DFT results

DFT (r2SCAN) gives V6AlN [R-3] an average volume per atom of 12.7 Å³ per atom.
HISS+SOC predicts that Sc3Se [Cmcm] has an average volume per atom of 21.4 Å³ per atom.
hybrid DFT (HSE06) predicts that Cd2ZnS3 [Pmn2_1] has an average volume per atom of 23.5 Å³ per atom.
vdW-DF3-opt1 gives Cs2NbI6 [Fm-3m] an average volume per atom of 40.2 Å³ per atom.
r2SCAN+SOC gives Cs2Al2P2S [C2/m] an average volume per atom of 28.0 Å³ per atom.
PET-OMat-S (machine-learned potential) predicts that Co3NiCu3 [I4mm] has an average volume per atom of 11.3 Å³ per atom.
r2SCAN+rVV10 predicts that YLuNi2In4 [Amm2] has an average volume per atom of 19.9 Å³ per atom.
DFT (PBEsol) gives BeHg4Se3Te2 [Imm2] an average volume per atom of 28.4 Å³ per atom.
DFT (PBEsol) predicts that ordered Mg0.5Cd0.5TiN2 [Pc] has an average volume per atom of 13.0 Å³ per atom.
DFT (LDA) predicts that Hf2ZnIn [P4/mmm] has an average volume per atom of 18.4 Å³ per atom.
PET-OMat-S (machine-learned potential) gives Ge5As [C2/m] an average volume per atom of 20.0 Å³ per atom.
DFT (r2SCAN) predicts that LaCe2Fe3Ge9 [Fmm2] has an average volume per atom of 18.2 Å³ per atom.
DFT (PBEsol) gives Ga3AlN3As [Pm] an average volume per atom of 13.5 Å³ per atom.
DFT (PBEsol) predicts that VAlO3 [P21/m] (remark: not the ground state) has an average volume per atom of 10.7 Å³ per atom.
DFT (r2SCAN) gives TiW5Al2 [P-4m2] an average volume per atom of 15.4 Å³ per atom.
DFT (PBEsol) predicts that LaY3Hf3 [Amm2] has an average volume per atom of 26.6 Å³ per atom.